Co2AlSi2 (P-3m1) was studied in hybrid DFT (HSE06), where its bulk modulus equals 204 GPa.
Within PET-MAD-S 1.6 (machine-learned potential), Cd6SSe2Te3 (C2/m) is found to have a bulk modulus of 59 GPa.
Pb2NbIrO6 (Fm-3m) was studied in SevenNet-l3i5 (machine-learned potential), where its bulk modulus equals 200 GPa.
Within DFT-PBEsol, PdHgIn4 (P4/mmm) (lattice fixed to that of PdZnIn4) is found to have a bulk modulus of 93 GPa.
Within DFT (LDA), Rh2CoSi (I4/mmm) is found to have a bulk modulus of 266 GPa.
Within DFT (r2SCAN), Mg2SbN3 (C2/c) is found to have a bulk modulus of 137 GPa.
C22H15Br2O6P (P1) was studied in rVV10, where its bulk modulus equals 14 GPa.
Within PET-OMat-S (machine-learned potential), NaFe2Sb2 (I4/mmm) is found to have a bulk modulus of 32 GPa.
UCo2Si2 (P4/nmm) was studied in PET-OMat-S (machine-learned potential), where its bulk modulus equals 169 GPa.
Ga4P2AsSb (P3m1) was studied in SevenNet-l3i5 (machine-learned potential), where its bulk modulus equals 59 GPa.
Within DFT-PBEsol, YbAu2 (P6/mmm) is found to have a bulk modulus of 79 GPa.
HfZr2PdNi3P4 (Pm) was studied in SevenNet-l3i5 (machine-learned potential), where its bulk modulus equals 142 GPa.